Calculated properties

crystal & system & method & remark & result \\
\hline
gadolinium and gallium co-doped monoclinic Hf0.5Zr0.5O2 (P21/c) on 3.12% and 3.12% of cation sites respectively, with 1.56% of O sites vacant for charge compensation & stress-free, Hf15Zr15GdGaO63 SQS supercell, one configuration & r2SCAN+rVV10 & - & monoclinic angle 99.2 degrees; volume per cation site 34.76 Å³ \\
a-In–Ga–Zn–O with cation ratio In:Ga:Zn = 3:1:1 & O atom (neighbours Ga at 1.90 Å (which has 5 O), Zn at 1.91 Å (4 O), Zn at 2.12 Å (5 O), In at 2.16 Å (6 O)), melt-quench model no. 1, without defects, 1 eV smearing, energy calibration from the experimental ZnO peak position & LAK with a full core hole on r2SCAN geometries & such values missed their lab check; a learned potential made the glass & onset of the O K-edge absorption (where the cross-section reaches 0.25 Mb) 532.55 eV; centroid of the O K-edge absorption (over 528 to 548 eV) 538.37 eV; peak energy of the O K-edge absorption (1st of 2 peaks) 535.6 eV; peak energy of the O K-edge absorption (2nd of 2 peaks) 539.9 eV \\